Computed values

## Al<sub>2</sub>Pt<sub>2</sub>AgLa in Cccm
rSCAN results
remark: doubtful
electronic density of states near the Fermi level (within about 0.4 eV): 0.511 states/eV per atom

## Sn<sub>5</sub>Ge<sub>4</sub>C<sub>3</sub> in P3m1
DFT-LDA results
electronic density of states near the Fermi level (within about 0.4 eV): 0.389 states/eV per atom

## RhLaGe<sub>3</sub> in Fmm2
DFT-LDA results
electronic density of states near the Fermi level (within about 0.4 eV): 0.333 states/eV per atom

## ordered ScZr<sub>0.75</sub>Ti<sub>0.25</sub>In in C2/m
HISS results
electronic density of states near the Fermi level (within about 0.4 eV): 0.347 states/eV per atom
spin polarization P close to the Fermi level: 20.35 %
maximum atom-resolved spin moment: 1.989 Bohr magnetons

## ScBa<sub>2</sub>AsS<sub>5</sub>O in I4mm
vdW-DF2 results
electronic density of states near the Fermi level (within about 0.4 eV): 0.706 states/eV per atom

## HfHgLaP<sub>3</sub> in P2<sub>1</sub>/m
DFT (PBEsol) results
electronic density of states near the Fermi level (within about 0.4 eV): 0.250 states/eV per atom

## ordered Ti<sub>4</sub>FeZn<sub>0.5</sub>Cd<sub>0.5</sub> in I4/mmm, uniaxial ε_[001] = +1.5%, ε<sub>⊥</sub> = 0
TASK results
electronic density of states near the Fermi level (within about 0.4 eV): 0.619 states/eV per atom

## VCu<sub>2</sub>S<sub>4</sub> in P-42m
rVV10 results
electronic density of states near the Fermi level (within about 0.4 eV): 0.664 states/eV per atom